According to transition-state theory on rev-vdW-DF2//r2SCAN+rVV10, Hf(NO3)4 adsorbed on a full inhibitor layer of acetic acid (bound by AcOH + OH* → C2H3O2* + H2O; 3.4 per nm²) on amorphous SiO2 with 4.1 OH per nm² (1.45 nm² cell) (remark: not checked against measurements; one patch of a glass that a learned potential made; the slab has a lower form; with estimated vibrations) has a Arrhenius activation energy of molecular desorption (250 °C) of 1.23 eV, a log10 of the rate constant of molecular desorption in s⁻¹ (150 °C) of 5.9, a log10 of the rate constant of molecular desorption in s⁻¹ (250 °C) of 8.7 and a log10 of the rate constant of molecular desorption in s⁻¹ (350 °C) of 10.6.
According to transition-state theory on r2SCAN+rVV10, ethanol adsorbed on β-Si3N4(0001) with 6.0 OH and 6.0 NH per nm² (1.50 nm² cell) (remark: not checked against measurements; the slab has a lower form) has a Arrhenius activation energy of molecular desorption (250 °C) of 0.68 eV, a log10 of the prefactor of molecular desorption in s⁻¹ (250 °C) of 16.7, a log10 of the rate constant of molecular desorption in s⁻¹ (150 °C) of 8.6, a log10 of the rate constant of molecular desorption in s⁻¹ (250 °C) of 10.1, a log10 of the rate constant of molecular desorption in s⁻¹ (350 °C) of 11.2 and a log10 of the rate constant of molecular desorption in s⁻¹ (450 °C) of 11.9.